DFT results

With r²SCAN, we obtain for chromium vanadium oxide (CrV$_2$O$_5$) [Cc] a maximum on-site magnetic moment of 2.32 μ_B, a magnetization of 0.87 T, a magnitude of the spin polarization at the Fermi level of 100 % and a min(E$_{non}$-FM) − E$_{FM}$ of 13 meV per magnetic atom.
Calculations on Fe(OH)$_3$·H$_2$O [Pc] with r²SCAN+U+rVV10 yield a maximum on-site magnetic moment of 4.00 μ_B, a magnetization of 0.00 T and a min(E$_{non}$-FM) − E$_{FM}$ of -111 meV per magnetic atom.
Calculations on NiCrO$_5$As [C2/c] with r²SCAN yield a maximum on-site magnetic moment of 2.41 μ_B, a magnetization of 0.13 T and a min(E$_{non}$-FM) − E$_{FM}$ of -23 meV per magnetic atom.
With r²SCAN, we obtain for LaMnSiH [P4/nmm] a maximum on-site magnetic moment of 3.64 μ_B, a magnetization of 0.00 T, a magnitude of the spin polarization at the Fermi level of 0.0 % and a min(E$_{non}$-FM) − E$_{FM}$ of -277 meV per magnetic atom.